Computed values

crystal & symmetry & functional & volume [Å³ per atom] \\
\hline
tetragonal ordered Mg1.5Cd1.5Zn2Sn & I4/mmm & r2SCAN meta-GGA & 19.8 \\
rhombohedral Co3PtSi4 & R3 & r2SCAN meta-GGA & 11.5 \\